{"compound": "orthorhombic BaSbO2Cl(100)", "space_group": "Cmcm", "system": "8.7 Å film", "method": "r2SCAN meta-GGA", "E_vac − E_VBM [eV]": 5.90}
{"compound": "Ga6NP3As2", "space_group": "Pm", "system": "Hg substituting for Ga (site 5 of 6), 1 in 12", "method": "MS0", "remark": "doubtful: it includes the strain energy of another functional's geometry", "substitution energy E_sub [eV]": 1.33}
{"compound": "rhombohedral CdHg2Zn2Se5(11-20)", "space_group": "R3m", "system": "6.3 Å film", "method": "HSE06 hybrid DFT", "computed band gap [eV]": 2.03}
{"compound": "trigonal IrCu3Al6", "space_group": "P3m1", "method": "HSE06 hybrid DFT", "remark": "doubtful: it includes the strain energy of another functional's geometry", "enthalpy of formation [eV per atom]": -0.46}